| formula | space group | case | method | remark | result |
|---|---|---|---|---|---|
| Cd2ZnS3 | P3m1 | (11-20) surface, 6.1 Å film | DFT-PBEsol | - | E_vac − E_VBM 6.0 eV |
| Hg4Zn2S3Te3 | Pm, #6 | - | DFT-PBEsol | - | volumetric mass density 7.109 g/cm3; average nearest-neighbor distance 2.528 Å; lattice parameter a 7.347 Å; cell parameter along the b axis 4.258 Å; unit-cell edge length c 10.54 Å; conventional unit-cell parameter β 90.14 ° |
| Li4SiGeO6 | Cm, #8 | - | HSE06@PBE | - | calculated energy gap 6.1 eV |
| In7P2As5 | R3m, #160 | germanium atom occupying an arsenic lattice site (Ge_As) (site 2 of 5), Ge doping level: 20% | DFT-PBEsol | - | calculated gap between the highest occupied and lowest unoccupied levels 0.000 eV |
| PbSiC2 | P3m1, #156 | (11-20) slab, 5.1 Å thin film | DFT (LDA) | - | E_vac − E_VBM 4.9 eV |
| PdAu | - | (11-20) film, about 7 Å thick ({110} on the underlying cubic axes), with Ag for the outermost Pd | DFT-PBEsol | - | work function φ 4.9 eV |
| SnGeSb4Se4Te4 | Cm | sheet, 1 layer | DFT-HSE06 | doubtful: the step to a band edge, which was taken from another method's bands, may not hold here | EA 4.8 eV |
| TaN | - | slab model of the (11-20) surface, ~7 Å thick, outermost Ta replaced by Mo | DFT-PBE | - | net magnetic moment μ 0.0 Bohr magnetons per atom |